Si3N4(0001) (β phase, NH2: 6.0 nm⁻², NH: 6.0 nm⁻²), surface N atom (bonded to H and 2 Si; donating an H bond to N; 1.5 Å below the surface's top heavy atom; one of 9 alike)
functional: HSE06 ΔSCF on r²SCAN+rVV10 geometries
remark: its lab check passed, but had no case like this
EB(N 1s) (E_vac = 0, calibrated to one experimental line): 400.96 eV
N 1s core-level shift with respect to the substrate line: 0.52 eV

hydroxylated α-cristobalite SiO2(101) (single silanols, 4.9 OH/nm²), N atom (in a molecule with no bond to the surface; bonded to 2 C and Hf; accepting an H bond from O; one of 3 alike) of intact adsorbed HfCp(NMe2)3, adsorbed at an areal density of 0.61/nm²
functional: r²SCAN ΔSCF on r²SCAN+rVV10 geometries
remark: its lab check passed, but had no case like this
EB(N 1s) (adsorbate-free surface E_vac = 0, calibrated to one experimental line): 403.62 eV